{"formula": "elementary step CH₃CH₂OH* + * → CH₂CH₂OH* + H* on Ru(0001)", "xc": "optB88-vdW//rev-vdW-DF2", "remark": "the same calculation in rev-vdW-DF2 missed its lab check", "activation energy from the adsorbed reactant [eV]": 0.70, "transition-state level on the energy profile, with the gas-phase reactant as zero [eV]": -0.17}
{"formula": "reaction MoO(Cp)* → Mo(Cp)* + O* on Mo(321)", "xc": "optB88-vdW//rev-vdW-DF2", "remark": "the same calculation in rev-vdW-DF2 missed its lab check", "activation energy from the adsorbed reactant [eV]": 0.51}